Task: estimate the r2SCAN result for YZnAsO (space group P4/nmm).
Answer: average on-site harmonic force constant for yttrium 181 N/m, average on-site harmonic force constant for zinc 83 N/m, average on-site harmonic force constant for arsenic 115 N/m and average on-site harmonic force constant for oxygen 175 N/m

Q: What does r2SCAN give for CaSn (space group Cmcm)?
A: The average on-site harmonic force constant for calcium is 53 N/m and the average on-site harmonic force constant for tin is 81 N/m.

Q: What does r2SCAN+U give for pyr-FeF3?
A: The average on-site harmonic force constant for iron is 330 N/m and the average on-site harmonic force constant for fluorine is 129 N/m.

Q: What does r2SCAN give for DySnGe (space group Cmcm)?
A: The average on-site harmonic force constant for dysprosium is 106 N/m, the average on-site harmonic force constant for tin is 95 N/m and the average on-site harmonic force constant for germanium is 95 N/m.

Task: estimate the r2SCAN+rVV10 result for BaCaSnSb2 (space group Cmc21).
Answer: average on-site harmonic force constant for barium 54 N/m, average on-site harmonic force constant for calcium 54 N/m, average on-site harmonic force constant for tin 63 N/m and average on-site harmonic force constant for antimony 70 N/m

Q: What does r2SCAN give for Sr4LaO(BO3)3 (space group Cm)?
A: The average on-site harmonic force constant for strontium is 128 N/m, the average on-site harmonic force constant for lanthanum is 190 N/m, the average on-site harmonic force constant for boron is 604 N/m and the average on-site harmonic force constant for oxygen is 267 N/m.

Q: What does r2SCAN+rVV10 give for YCuMnTe3 (space group Cmcm)?
A: The average on-site harmonic force constant for yttrium is 96 N/m, the average on-site harmonic force constant for copper is 74 N/m, the average on-site harmonic force constant for manganese is 65 N/m and the average on-site harmonic force constant for tellurium is 89 N/m.

Q: What does r2SCAN+rVV10 give for YMnTe3 (space group P2_1/m)?
A: The average on-site harmonic force constant for yttrium is 81 N/m, the average on-site harmonic force constant for manganese is 75 N/m and the average on-site harmonic force constant for tellurium is 75 N/m.

Q: What does r2SCAN+rVV10 give for Sn3IrS8 (space group C2/m)?
A: The average on-site harmonic force constant for tin is 158 N/m, the average on-site harmonic force constant for iridium is 283 N/m and the average on-site harmonic force constant for sulfur is 138 N/m.

Task: estimate the r2SCAN result for Sc2InIrO8 (space group Cmmm).
Answer: average on-site harmonic force constant for scandium 202 N/m, average on-site harmonic force constant for indium 246 N/m, average on-site harmonic force constant for iridium 801 N/m and average on-site harmonic force constant for oxygen 202 N/m

Q: What does r2SCAN+rVV10 give for K3PS4 (space group Pnma)?
A: The average on-site harmonic force constant for potassium is 32 N/m, the average on-site harmonic force constant for phosphorus is 375 N/m and the average on-site harmonic force constant for sulfur is 132 N/m.

Task: estimate the r2SCAN+U result for Li2VO(SO4)2 (space group I4cm).
Answer: average on-site harmonic force constant for lithium 67 N/m, average on-site harmonic force constant for vanadium 542 N/m, average on-site harmonic force constant for sulfur 1269 N/m and average on-site harmonic force constant for oxygen 374 N/m